Simulation summary

crystal; symmetry; system; method; remark; average electron effective mass [m0]
HfPt4S4Se6; Cm; -; optB88-vdW; -; 0.46
tetragonal In2K3Br5; I4/mmm; -; r²SCAN+SOC; -; 0.38
CdAt2; R-3m; sheet, 3 layers; HSE06+D3; -; 0.16
orthorhombic ZnCu2SiS2Te2; Fmm2; -; M06-SX; -; 0.28
Zr2SOH2Br2; Pm; -; r²SCAN+D3(BJ); -; 1.80
rhombohedral CoAuS2; R-3m; -; LDA+U; doubtful: the gap is so narrow that the bands may be inverted; 0.47
monoclinic Zr3Hf2S7Se3; Cm; sheet, 2 ML; r²SCAN+rVV10; doubtful; 0.50
Cd6S5O; R3; -; r2SCAN meta-GGA; -; 0.14
corundum-type Nb2Mg4O9; -; -; DFT (PBEsol); -; 1.30
monoclinic Sn2Ca4S3O5; Pm; -; DFT-LDA; -; 0.30
4H-silver(I) iodide; -; sheet, thickness 1 layer; r²SCAN+D3(BJ); -; 0.43
monoclinic SnTiHfS6; Cm; -; DFT-LDA; -; 0.72
monoclinic Ta2PbSrO7; C2; -; DFT (PBEsol); -; 0.96
HfSeH2; R-3m; sheet, 1 layer; r²SCAN+rVV10; -; 0.96
monoclinic PtSn2S4Se2; Cm; sheet, thickness 1 layer; HISS; doubtful; 0.75
CrS2; R3m; sheet, 2 layers; HSE06+D3; -; 0.66
CaNb2O6; C2/m; -; r2SCAN meta-GGA; -; 1.22
BaSb2B2O7; R32; -; HSE06 hybrid DFT; -; 0.63
monoclinic MoWS4; Pc; -; HSEsol; doubtful; 0.60
monoclinic MgCa5S6; C2/m; -; r2SCAN meta-GGA; doubtful; 0.43
tetragonal Sn4GeSe5; I4; -; r2SCAN meta-GGA; -; 0.18
tetragonal Cu2MgGeSe4; I-42m; -; BEEF-vdW; doubtful: the gap is so narrow that the bands may be inverted; 0.06
γ-PdCl2; P21/c; sheet, 4 layers; HSE06 hybrid DFT; -; 0.75
monoclinic Cd2BaRb2Se3S; Cm; -; AK13; -; 0.70